| Crystal | System | Functional | Remark | ΔEel(doublet → quartet) [eV] |
|---|---|---|---|---|
| gaseous RhCp(NCMe)⁻ | doublet, anion of: (acetonitrile)(cyclopentadienyl)rhodium | B2GP-PLYP-D3(BJ)//ωB97X-D3(BJ) | - | 0.39 |
| gaseous PtOBr | name: bromooxoplatinum | ωB97M-V//ωB97X-D3(BJ) | a ground state's spin is unsure; spin-contaminated | -0.02 |
| gaseous Ir(NH2)⁻ | doublet, anion of: amidoiridium | r2SCAN-D4//ωB97X-D3(BJ) | - | 0.21 |
| gaseous RuS3⁻ | doublet, anion of: ruthenium trisulfide | ωB97M-V//ωB97X-D3(BJ) | - | 0.19 |
| gaseous RhF2Cl⁻ | doublet, anion of: chlorodifluororhodium | r2SCAN-D4//ωB97X-D3(BJ) | a ground state's spin is unsure | 0.06 |
| gaseous Mo(O)HCl⁻ | doublet, anion of: chlorohydridooxomolybdenum | B2GP-PLYP-D3(BJ)//ωB97X-D3(BJ) | - | 0.28 |
| gaseous RuO(OH)2⁺ | doublet, cation of: dihydroxooxoruthenium | PBE0-D3(BJ)//ωB97X-D3(BJ) | - | 0.14 |
| gaseous Ru(MeCp) | name: (methylcyclopentadienyl)ruthenium | ωB97M-V//ωB97X-D3(BJ) | - | 0.30 |
| gaseous Ti(NEtMe)2⁻ | doublet, anion of: bis(ethylmethylamido)titanium | ωB97M-V//ωB97X-D3(BJ) | spin-contaminated | 0.32 |
| gaseous RhCl4 | name: rhodium tetrachloride | ωB97M-V//ωB97X-D3(BJ) | - | 0.37 |
| gaseous Ru(OMe)3 | name: trimethoxoruthenium | ωB97M-V//ωB97X-D3(BJ) | - | 0.51 |
| gaseous Ru(C6H6)⁺ | doublet, cation of: (benzene)ruthenium | PBE0-D3(BJ)//ωB97X-D3(BJ) | - | 0.41 |
| gaseous CoBr(CO)3⁺ | doublet, cation of: bromotricarbonylcobalt | B2GP-PLYP-D3(BJ)//ωB97X-D3(BJ) | a ground state's spin is unsure | 0.14 |
| gaseous IrI3⁻ | doublet, anion of: iridium triiodide | PBE0-D3(BJ)//ωB97X-D3(BJ) | a ground state's spin is unsure | 0.04 |
| gaseous MoCpH(CO)⁻ | doublet, anion of: carbonyl(cyclopentadienyl)hydridomolybdenum | PBE0-D3(BJ)//ωB97X-D3(BJ) | a ground state's spin is unsure | 0.16 |
| gaseous MoCp(CO)2 | name: dicarbonyl(cyclopentadienyl)molybdenum | PBE0-D3(BJ)//ωB97X-D3(BJ) | - | 0.16 |
| gaseous PdCp(NH2)⁺ | doublet, cation of: amido(cyclopentadienyl)palladium | r2SCAN-D4//ωB97X-D3(BJ) | - | 0.47 |
| gaseous Mo(C4H6)(CO)⁻ | doublet, anion of: (butadiene)(carbonyl)molybdenum | r2SCAN-D4//ωB97X-D3(BJ) | a ground state's spin is unsure | 0.14 |
| gaseous TaCl2(NH2)⁻ | doublet, anion of: amidodichlorotantalum | PBE0-D3(BJ)//ωB97X-D3(BJ) | a ground state's spin is unsure | -0.06 |
| gaseous MoOCl(NMe2)⁻ | doublet, anion of: chloro(dimethylamido)oxomolybdenum | B2GP-PLYP-D3(BJ)//ωB97X-D3(BJ) | - | 0.31 |
| gaseous IrI(CO)⁺ | doublet, cation of: carbonyliodoiridium | ωB97M-V//ωB97X-D3(BJ) | - | 0.41 |
| gaseous Mo(EtCp)(CO)2 | name: dicarbonyl(ethylcyclopentadienyl)molybdenum | r2SCAN-D4//ωB97X-D3(BJ) | - | 0.25 |
| gaseous OsOCl2⁻ | doublet, anion of: dichlorooxoosmium | PBE0-D3(BJ)//ωB97X-D3(BJ) | - | 0.32 |
| gaseous Mo(CO)(PF3)⁻ | doublet, anion of: carbonyl(trifluorophosphine)molybdenum | ωB97M-V//ωB97X-D3(BJ) | - | 0.23 |